Computed values

Task: estimate the DFT-PBEsol result for tetragonal Co₄Rh₅Be₃ in #123.
Answer: crystal density 9.71 g/cm3, decomposition energy (negative if stable) 62 meV atom⁻¹ and density of states at the Fermi level 0.89 per eV per atom